DFT results

According to r²SCAN on HSE06 geometries, the complex formed by a N antisite on the B site and a H interstitial in hexagonal boron nitride (at the measured lattice, charge 0, spin 1/2, about Cs symmetry, nucleus: B with 3 N at 1.45 to 1.48 Å, 2.51 Å from the atom with the most spin, mean of 2 alike) has a quadrupole coupling eQVzz/h of ¹¹B of 3.44 MHz and a net spin on the atom (in its Voronoi cell) of 0.037 electrons.